Calculated properties

| compound | symmetry | case | functional | result |
|---|---|---|---|---|
| orthorhombic ordered Cd₀.₅Zn₀.₅Se₀.₇₅Te₀.₂₅ | Pmm2 | - | HSE06+D3(BJ) | theoretical widest gap near the Fermi level 1.361 eV; theoretical gap between filled and empty levels 1.361 eV |
| hafnon (HfSiO₄) | - | neutral V(Si), 36-atom cell, from the pure elements | MACE-MPA-0 (machine-learned potential) | formation energy 14.72 eV |